Compound & Space group & System & Functional & Remark & Result \\
\hline
InGaSSe & R3m & - & LDA (VWN) & - & average electron effective mass 0.09 mₑ \\
CaBi2 & Cmcm & (001) surface, 11.3 Å film & LDA & doubtful: it includes the strain energy of another functional's geometry & surface energy per unit area 0.7 J/m2 \\